AuAl2 (Fm-3m), K migration by the vacancy mechanism, on Al's site, paired with a vacancy of Al, rich limits set by the pure elements or spontaneous vacancies, ignoring other compounds / optB86b-vdW on r2SCAN geometries (remark: the same calculation in r2SCAN missed its lab check; may not be converged with the cell's size; diffusion in real samples may be far faster) / diffusion activation energy at the equilibrium vacancy concentration under Au-rich conditions: 0.87 eV / diffusion activation energy at the equilibrium vacancy concentration under Al-rich conditions: 1.53 eV
W2C (P-31m, #162), vacancy-mediated migration of Zn, substitutional on the W site, paired with a W vacancy, chemical potentials limited by the elemental phases or spontaneous vacancy formation, competing compounds neglected / RPBE on r2SCAN geometries (remark: the same calculation in r2SCAN missed its lab check; diffusion in real samples may be far faster) / diffusion activation energy at the equilibrium vacancy concentration under W-rich conditions: 4.08 eV / diffusion activation energy at the equilibrium vacancy concentration under C-rich conditions: 4.02 eV
Al2Pt (Fm-3m, #225), vacancy-mediated migration of W, substitutional on the Al site, paired with an Al vacancy, chemical potentials limited by the elemental phases or spontaneous vacancy formation, competing compounds neglected / optB86b-vdW on r2SCAN geometries (remark: the same calculation in r2SCAN missed its lab check; diffusion in real samples may be far faster) / diffusion activation energy at the equilibrium vacancy concentration under Pt-rich conditions: 2.55 eV / diffusion activation energy at the equilibrium vacancy concentration under Al-rich conditions: 3.87 eV
TiSi2 (Cmcm), Ge migration by the vacancy mechanism, on Si's site, paired with a vacancy of Si, axes a < c < b, rich limits set by the pure elements or spontaneous vacancies, ignoring other compounds / PBEsol on r2SCAN geometries (remark: the same calculation in r2SCAN missed its lab check; diffusion in real samples may be far faster) / diffusion activation energy at the equilibrium vacancy concentration under Ti-rich conditions: 0.78 eV / diffusion activation energy at the equilibrium vacancy concentration under Si-rich conditions: 1.79 eV
Pd2Si (P-62m, #189), vacancy-mediated migration of Cd, substitutional on the Pd site, paired with a Pd vacancy, chemical potentials limited by the elemental phases or spontaneous vacancy formation, competing compounds neglected / optB86b-vdW on r2SCAN geometries (remark: the same calculation in r2SCAN missed its lab check; diffusion in real samples may be far faster) / diffusion activation energy at the equilibrium vacancy concentration under Pd-rich conditions: 2.80 eV / diffusion activation energy at the equilibrium vacancy concentration under Si-rich conditions: 1.79 eV
AlNi (Pm-3m, #221), vacancy-mediated migration of Cr, substitutional on the Al site, paired with an Al vacancy, chemical potentials limited by the elemental phases or spontaneous vacancy formation, competing compounds neglected / optB86b-vdW on r2SCAN geometries (remark: the same calculation in r2SCAN missed its lab check; diffusion in real samples may be far faster) / diffusion activation energy at the equilibrium vacancy concentration under Ni-rich conditions: 2.96 eV / diffusion activation energy at the equilibrium vacancy concentration under Al-rich conditions: 4.03 eV
RuSi (Pm-3m, #221), vacancy-mediated migration of In, substitutional on the Ru site, paired with a Ru vacancy, chemical potentials limited by the elemental phases or spontaneous vacancy formation, competing compounds neglected / PBEsol on r2SCAN geometries (remark: the same calculation in r2SCAN missed its lab check; may not be converged with the cell's size; diffusion in real samples may be far faster) / diffusion activation energy at the equilibrium vacancy concentration under Ru-rich conditions: 4.69 eV / diffusion activation energy at the equilibrium vacancy concentration under Si-rich conditions: 3.77 eV
AlRu (Pm-3m, #221), vacancy-mediated Ru self-diffusion, self-diffusion, chemical potentials bounded by the elemental phases or spontaneous vacancy formation, competing compounds not considered / optB86b-vdW on r2SCAN geometries (remark: the same calculation in r2SCAN missed its lab check; diffusion in real samples may be far faster) / diffusion activation energy at the equilibrium vacancy concentration under Ru-rich conditions: 3.81 eV / diffusion activation energy at the equilibrium vacancy concentration under Al-rich conditions: 2.55 eV